InLa3Sn4 [Fmm2, #42]; DFT-r2SCAN; minimum indium–tin bond distance d_min: 2.98 Å; smallest tin–tin separation d_min: 3.00 Å; minimum lanthanum–tin bond distance d_min: 3.09 Å
Ag2InSr [P6_3/mmc, #194]; DFT-r2SCAN; minimum silver–indium bond distance d_min: 2.83 Å; minimum strontium–silver bond distance d_min: 3.21 Å
Co2CrPt9 [P4/mmm, #123]; DFT-r2SCAN; minimum cobalt–platinum bond distance d_min: 2.73 Å; smallest platinum–platinum separation d_min: 2.73 Å; minimum chromium–platinum bond distance d_min: 2.74 Å
Pt6SnZr [P4/mmm, #123]; DFT-r2SCAN; smallest platinum–platinum separation d_min: 2.82 Å; minimum zirconium–platinum bond distance d_min: 2.82 Å; minimum platinum–tin bond distance d_min: 2.84 Å
Rh3TaTi4 [P4/mmm, #123]; DFT-r2SCAN; minimum titanium–rhodium bond distance d_min: 2.66 Å; minimum titanium–tantalum bond distance d_min: 2.80 Å
O6RuScSr2 [C2/m, #12]; DFT-r2SCAN; minimum ruthenium–oxygen bond distance d_min: 1.94 Å; minimum scandium–oxygen bond distance d_min: 2.07 Å; minimum strontium–oxygen bond distance d_min: 2.55 Å
Br2Ca2S [R-3m, #166]; r2SCAN+rVV10; minimum calcium–bromine bond distance d_min: 2.87 Å; minimum calcium–sulfur bond distance d_min: 2.87 Å
CaPd3Sn [Cmcm]; DFT-r2SCAN; smallest palladium–palladium separation d_min: 2.58 Å; minimum palladium–tin bond distance d_min: 2.58 Å; minimum calcium–palladium bond distance d_min: 3.13 Å
CaCl5Rb2Tl [P4/mmm, #123]; r2SCAN+rVV10; minimum calcium–chlorine bond distance d_min: 2.58 Å; minimum thallium–chlorine bond distance d_min: 3.03 Å; minimum rubidium–chlorine bond distance d_min: 3.27 Å
Rb2KMn3Br9 [R-3m]; r2SCAN+U+rVV10; minimum manganese–bromine bond distance d_min: 2.65 Å; minimum potassium–bromine bond distance d_min: 3.72 Å; minimum rubidium–bromine bond distance d_min: 3.72 Å
C20H26O16Zn2 [P-1, #2]; r2SCAN+rVV10; minimum hydrogen–oxygen bond distance d_min: 0.97 Å; minimum hydrogen–carbon bond distance d_min: 1.08 Å; minimum carbon–oxygen bond distance d_min: 1.25 Å; smallest carbon–carbon separation d_min: 1.39 Å; minimum zinc–oxygen bond distance d_min: 1.95 Å
O7Sr2U2 [Imma, #74]; r2SCAN+U; minimum uranium–oxygen bond distance d_min: 2.09 Å; minimum strontium–oxygen bond distance d_min: 2.42 Å
CrGaMoO6 [P4_2nm, #102]; r2SCAN+U; minimum molybdenum–oxygen bond distance d_min: 1.90 Å; minimum gallium–oxygen bond distance d_min: 1.95 Å; minimum chromium–oxygen bond distance d_min: 1.96 Å
Mg4SnZn [R-3m, #166]; DFT-r2SCAN; minimum magnesium–zinc bond distance d_min: 2.76 Å; minimum magnesium–tin bond distance d_min: 2.90 Å
PtTa2Te7 [C2/m, #12]; r2SCAN+rVV10; minimum tantalum–tellurium bond distance d_min: 2.68 Å; minimum platinum–tellurium bond distance d_min: 2.69 Å
La8Ir3Te4S [R-3m]; r2SCAN+rVV10; minimum lanthanum–iridium bond distance d_min: 2.91 Å; minimum lanthanum–sulfur bond distance d_min: 3.01 Å; minimum lanthanum–tellurium bond distance d_min: 3.25 Å
Bi2NiTi8 [C2/m, #12]; DFT-r2SCAN; minimum titanium–nickel bond distance d_min: 2.38 Å; smallest titanium–titanium separation d_min: 2.54 Å; minimum titanium–bismuth bond distance d_min: 2.85 Å
MgSn4Y4 [Pnma, #62]; DFT-r2SCAN; minimum magnesium–tin bond distance d_min: 2.88 Å; smallest tin–tin separation d_min: 2.91 Å; minimum yttrium–tin bond distance d_min: 3.01 Å
GdCu6 [Pnma]; DFT-r2SCAN; smallest copper–copper separation d_min: 2.42 Å; minimum gadolinium–copper bond distance d_min: 2.84 Å
Rb2AuSb [Cmcm]; r2SCAN+rVV10; minimum gold–antimony bond distance d_min: 2.66 Å; minimum rubidium–gold bond distance d_min: 3.60 Å
Ag4Al2La [I4/mmm, #139]; DFT-r2SCAN; smallest aluminum–aluminum separation d_min: 2.73 Å; smallest silver–silver separation d_min: 2.76 Å; minimum lanthanum–silver bond distance d_min: 3.02 Å
CoMnO6W [P-31c, #163]; r2SCAN+U; minimum manganese–oxygen bond distance d_min: 1.90 Å; minimum tungsten–oxygen bond distance d_min: 1.92 Å; minimum cobalt–oxygen bond distance d_min: 2.12 Å
Ru5Sc6 [Immm, #71]; DFT-r2SCAN; minimum scandium–ruthenium bond distance d_min: 2.71 Å
Cl2FGd [C2/c, #15]; DFT-r2SCAN; minimum gadolinium–fluorine bond distance d_min: 2.20 Å; minimum gadolinium–chlorine bond distance d_min: 2.83 Å
Cu3V(PO4)4 [Pm]; DFT-r2SCAN; minimum phosphorus–oxygen bond distance d_min: 1.48 Å; minimum vanadium–oxygen bond distance d_min: 1.77 Å; minimum copper–oxygen bond distance d_min: 1.86 Å
K7P4Zr [Pmn2_1, #31]; r2SCAN+rVV10; minimum zirconium–phosphorus bond distance d_min: 2.52 Å; minimum potassium–phosphorus bond distance d_min: 3.12 Å; smallest potassium–potassium separation d_min: 3.21 Å
CrNi4Rh [P-1]; DFT-r2SCAN; smallest nickel–nickel separation d_min: 2.43 Å; minimum chromium–nickel bond distance d_min: 2.53 Å; minimum chromium–rhodium bond distance d_min: 2.53 Å
AsBiCo [P2_1/c, #14]; DFT-r2SCAN; minimum cobalt–arsenic bond distance d_min: 2.32 Å; minimum cobalt–bismuth bond distance d_min: 2.67 Å
C16H26Cu2N4O12 [P-1]; r2SCAN+rVV10; minimum hydrogen–oxygen bond distance d_min: 0.97 Å; minimum hydrogen–carbon bond distance d_min: 1.08 Å; minimum carbon–oxygen bond distance d_min: 1.26 Å; minimum nitrogen–carbon bond distance d_min: 1.32 Å; smallest carbon–carbon separation d_min: 1.38 Å; minimum copper–oxygen bond distance d_min: 1.97 Å
C12H10N2O3 [P-1]; r2SCAN+rVV10; minimum carbon–hydrogen bond distance d_min: 1.08 Å; minimum oxygen–nitrogen bond distance d_min: 1.23 Å; minimum carbon–oxygen bond distance d_min: 1.32 Å; minimum carbon–nitrogen bond distance d_min: 1.33 Å; smallest carbon–carbon separation d_min: 1.38 Å
AlCa2S5Sc [Cmc2_1, #36]; DFT-r2SCAN; minimum aluminum–sulfur bond distance d_min: 2.19 Å; minimum scandium–sulfur bond distance d_min: 2.48 Å; minimum calcium–sulfur bond distance d_min: 2.83 Å
BLa2NiPt6 [R-3m, #166]; DFT-r2SCAN; minimum platinum–boron bond distance d_min: 2.11 Å; minimum nickel–platinum bond distance d_min: 2.56 Å; minimum lanthanum–platinum bond distance d_min: 3.07 Å